PBEsol ΔSCF on r2SCAN geometries gives a Be-for-Zr substitution in monoclinic zirconium dioxide in P21/c, monoclinic (charge -2, atom: Zr with 7 O at 2.03 to 2.32 Å and 1 Be at 2.63 Å, 2.6 Å from the defect) (remark: such values missed their lab check, which had only other elements) a core-level Zr 3d binding-energy shift (relative to the perfect crystal) of -0.31 eV.